Crystal  Space group  Case  Method  Remark  Result
HgGa4As4S  R3m  p-type carriers  r²SCAN + SOC  The undoped crystal's own electrons and holes change the coefficient by 10 μV/K or more up to 10¹⁸ per cm³ at 900 K, and the second set's often at heavier doping and lower temperature too. Those values hang on the gap, and on giving electrons and holes the same relaxation time. r2SCAN usually makes a gap too narrow. HSE06 gives these bands a gap of 1.01 eV  maximum power factor per unit relaxation time (PF/τ) for Seebeck magnitudes ≥ 100 μV/K at 600 K 17 ×10¹⁰ W/(m K² s)
Ge3SeS2  P2_1/m  electron transport  HSE06 + SOC  -  peak τ-scaled power factor σS²/τ at 900 K 97 ×10¹⁰ W/(m K² s)
NaBeSb  P6_3/mmc  p-type carriers  HSE06 + SOC  -  maximum power factor per unit relaxation time (PF/τ) for Seebeck magnitudes ≥ 100 μV/K at 900 K 41 ×10¹⁰ W/(m K² s)
Ge3As2Se6  R-3m  electron transport  HSE06 + SOC  -  maximum power factor per unit relaxation time (PF/τ) for Seebeck magnitudes ≥ 100 μV/K at room temperature 11 ×10¹⁰ W/(m K² s); maximum power factor per unit relaxation time (PF/τ) for Seebeck magnitudes ≥ 100 μV/K at 600 K 35 ×10¹⁰ W/(m K² s)